When Rb₂AgF₅ (P4/mmm, no. 123) ([100] axis strained uniaxially by -1.5%) is calculated with r2SCAN meta-GGA, the electronic DOS in a window of about ±0.2 eV centered on the Fermi energy is 0.632 states/eV per atom, the E_strained − E_unstrained is 0.773 meV atom⁻¹ and the σ (uniaxial, tension positive) is -0.499 GPa.
We ran r2SCAN meta-GGA on In₃Au₂P₅ (P4/mmm, no. 123) and found that its electronic DOS in a window of about ±0.2 eV centered on the Fermi energy is 0.431 states/eV per atom.
We ran SG4 on Ca3Au2AgTl3 (P-62m) (remark: doubtful) and found that its electronic DOS in a window of about ±0.2 eV centered on the Fermi energy is 0.538 states/eV per atom.
We ran r2SCAN meta-GGA on Mn2Co3Ni5 (P4/mmm) and found that its electronic DOS in a window of about ±0.2 eV centered on the Fermi energy is 0.662 states/eV per atom, its spin polarization near the Fermi level is -52.39 % and its largest single-site spin moment (m_max) is 3.445 μ_B.
When Zr₂CuAsP (P3m1, no. 156) is calculated with DFT (PBEsol), the electronic DOS in a window of about ±0.2 eV centered on the Fermi energy is 0.520 states/eV per atom.
We ran DFT (PBEsol) on Ti₄Au₃ (I4/mmm, no. 139) and found that its electronic DOS in a window of about ±0.2 eV centered on the Fermi energy is 0.783 states/eV per atom.
We ran DFT-LDA on Sn₂Si₂CGe₃ (Cmm2, no. 35) and found that its electronic DOS in a window of about ±0.2 eV centered on the Fermi energy is 0.189 states/eV per atom.
When CoW (Pm3̄m, no. 221) is calculated with PBEsol+SOC (remark: not the ground state), the electronic DOS in a window of about ±0.2 eV centered on the Fermi energy is 1.834 states/eV per atom, the largest single-site spin moment (m_max) is 1.133 μ_B and the largest magnitude of the atomic orbital moment μL is 0.102 μ_B.
When Mg₄GaPb₅ (P4/mmm, no. 123) (at the lattice parameters of Mg₄GaSn₅) is calculated with optB88-vdW, the electronic DOS in a window of about ±0.2 eV centered on the Fermi energy is 0.390 states/eV per atom.
We ran DFT (PBEsol) on cubic BaPbO3 (Pm-3m) and found that its electronic DOS in a window of about ±0.2 eV centered on the Fermi energy is 0.360 states/eV per atom.
We ran r2SCAN+SOC on Nb2Se3 (P21/m) (+1.2% biaxial strain in the (100) plane) and found that its electronic DOS in a window of about ±0.2 eV centered on the Fermi energy is 0.470 states/eV per atom.
When Ni3InSn2 (P6/mmm) is calculated with HSE06 hybrid DFT, the electronic DOS in a window of about ±0.2 eV centered on the Fermi energy is 0.201 states/eV per atom.